Formula  Theory  Remark  Result
(211) twinning interface in monoclinic HfO2  r²SCAN  may depend on the cell's size  distance of closest approach between Hf atoms 3.14 Å; d_min(Hf-O) 1.95 Å; distance of closest approach between O atoms 2.33 Å
Σ21 (4-21)[11-2] symmetric tilt grain boundary in rock-salt HfN  r²SCAN  -  minimum Hf-Hf internuclear distance 2.93 Å; nearest-neighbor Hf-N distance (shortest) 2.12 Å; minimum N-N internuclear distance 2.93 Å